Computed values

We ran r2SCAN meta-GGA on LaPd2In3 (P6/mmm) and found that its ε″ (interband, 3 eV) is 12 and its ε″ (interband, 5 eV) is 8.2.

When KLiV2O6 (C2/c) is calculated with r²SCAN shifted to the HSE06 gap, the optical absorption edge at 1 μm⁻¹ (direct transitions only) is 4.63 eV, the calculated onset–gap separation (E$_{onset}$ − E$_{gap}$) is 0.06 eV, the optical absorption edge at 10 μm⁻¹ (direct transitions only) is 4.77 eV, the direct-transition absorption coefficient α(589 nm) is 0.00 per μm and the theoretical maximum power conversion efficiency of a 0.5 μm thick solar cell from direct absorption is 0.0 %.

We ran r2SCAN meta-GGA on Cu$_{4}$InP$_{10}$ (copper indium phosphide) (R3m) and found that its E$_{f}$ is -0.2 eV atom⁻¹.

We ran r2SCAN meta-GGA on Ti8IrSn2 (Immm) and found that its electron occupation of the 3d subshell per titanium atom is 3.0, its occupied Ti 3d band center relative to the Fermi level is -1.51 eV, its electron occupation of the 5d subshell per iridium atom is 7.8, its occupied Ir 5d band center relative to the Fermi level is -3.96 eV, its electron occupation of the 5s subshell per tin atom is 1.4 and its occupied Sn 5s band center relative to the Fermi level is -8.43 eV.

When AgNbS$_{4}$ (silver niobium sulfide) (P1) is calculated with r2SCAN meta-GGA, the hole band mass in a direction inclined at 16° to [100] is 0.80 m0, the hole mass m$_{h}$ at 17 degrees from [111] is 1.8 m0 and the hole mass m$_{h}$ at 3 degrees from [01$\bar{1}$] is 4.7 m0.

When CsCdMoF6 (Imma) is calculated with HSE06 hybrid DFT, the calculated bandgap energy is 3.4 eV.

We ran r²SCAN+rVV10 on Rb2ThBr4Cl2 (C2/m) and found that its electron occupation of the 4p subshell per rubidium atom is 6.0, its occupied Rb 4p band center relative to the valence band maximum is -9.13 eV, its electron occupation of the 6d subshell per thorium atom is 2.2, its electron occupation of the 5f subshell per thorium atom is 0.7, its occupied Th 5f band center relative to the valence band maximum is -0.81 eV and its electron occupation of the 4p subshell per bromine atom is 5.4.

We ran r2SCAN meta-GGA on Ti3ZnAl2 (Cmmm) and found that its elastic stiffness constant C$_{44}$ is 111 GPa, its elastic stiffness constant C$_{55}$ is 111 GPa and its elastic stiffness constant C$_{66}$ is 96.4 GPa.

When the Sc-Rh-Ga compound ScRh$_{5}$Ga$_{4}$ (P4/mmm) is calculated with r2SCAN meta-GGA, the E$_{f}$ is -0.8 eV atom⁻¹.

When Sr$_{4}$PtTi$_{3}$O$_{12}$ (strontium platinum titanium oxide) (P4/m) is calculated with HSE06 hybrid DFT, the bandgap calculated with spin–orbit coupling (SOC) is 2.66 eV.

When zirconium monosulfide (P6$_{3}$/mmc) is calculated with r2SCAN meta-GGA, the average volume of zirconium atoms by Bader partitioning is 14.5 Å3 and the average volume of sulfur atoms by Bader partitioning is 20.9 Å3.

We ran r2SCAN meta-GGA on Tl3Cr2HfS6 (C2/m) and found that its avg. Bader charge (Tl) is 0.47 e, its avg. Bader charge (Cr) is 1.40 e, its avg. Bader charge (Hf) is 2.26 e and its avg. Bader charge (S) is -1.08 e.